DFT results

* SnS (Pnma), +2% strain along [001], no Poisson relaxation: SevenNet-l3i5 (machine-learned potential) ΔE vs. the undeformed cell 0.974 meV/atom, axial stress under uniaxial loading (tensile positive) 0.584 GPa
* MnPtNi2 (R-3m): vdW-DF (remark: not the ground state) total magnetic moment per atom 1.25 μB per atom
* Na6MnO5 (I4mm): PBE+U calculated band gap on the k-point mesh, which may exceed the true gap (0 if below 0.1 eV) 0.90 eV
* Zn2SSe (R3m), +2.4% strain along [0001], no Poisson relaxation: DFT-PBEsol ΔE vs. the undeformed cell 4.376 meV/atom, axial stress under uniaxial loading (tensile positive) 2.999 GPa
* NbWCo4 (F-43m), -1.5% uniaxial strain along [110]: DFT-PBEsol mean density of states in a window of roughly ±0.2 eV centred on E_F 1.669 states/eV per atom, spin polarization around the Fermi energy -5.93 %, largest atomic spin magnetic moment 0.167 Bohr magnetons, ΔE vs. the undeformed cell 3.028 meV/atom, axial stress under uniaxial loading (tensile positive) -5.463 GPa
* Ga2AlP3 (C222), under biaxial strain of -1.5% in the (010) plane: GFN1-xTB (tight binding) ΔE vs. the undeformed cell 3.368 meV/atom, mean in-plane stress σ_∥ (positive = tensile) -1.669 GPa
* InCl3, two-dimensional crystal: PBE0@PBE electron affinity 3.39 eV
* ScInN2 (R-3m), under biaxial strain of -1.2% in the (0001) plane: DFT-PBEsol ΔE vs. the undeformed cell 5.103 meV/atom, mean in-plane stress σ_∥ (positive = tensile) -5.607 GPa
* Ti3TaNb2C6 (P2/m), applied [100]–[001] shear of +1.5%: DFT-r2SCAN mean density of states in a window of roughly ±0.4 eV centred on E_F 0.282 states/eV per atom, ΔE vs. the undeformed cell 1.671 meV/atom, shearing stress 3.343 GPa
* NbWHf2O8 (Cm): DFT-PBEsol (remark: doubtful) mean density of states in a window of roughly ±0.4 eV centred on E_F 0.251 states/eV per atom
* CaMnN2 (P6_3/mmc), ferromagnetic (0001) planes stacked antiferromagnetically: DFT-PBEsol total magnetic moment per atom 0.00 μB per atom
* 3R-WS2, applied [1-100]–[0001] shear of +1.2%: DFT (LDA) wavenumber of the lowest-lying optical phonon at the Brillouin zone centre (negative if imaginary) 300.8 cm-1